Computed values

Calculations on IrCu (P6̄m2, #187) with DFT-PBE yield a N(E) within ~0.2 eV of E_F of 1.247 states/eV per atom and an average Fermi velocity of 2.968 10⁵ m/s.
With HSE06@PBE, we obtain for Li2TaNbO6 (R-3) a computed smallest valence-to-conduction band gap at the same k-point of 4.842 eV.
With r²SCAN+D3(BJ), we obtain for WMoSe2Te2 (P-6m2) (remark: without LO-TO splitting) a highest-frequency Γ mode without LO–TO splitting of 342 cm-1.
Calculations on TaTiSi₂ (R3̄m, #166) (biaxially strained by -2% in the (0001) plane) with RPBE yield a N(E) within ~0.2 eV of E_F of 0.569 states/eV per atom and an average Fermi velocity of 4.225 10⁵ m/s.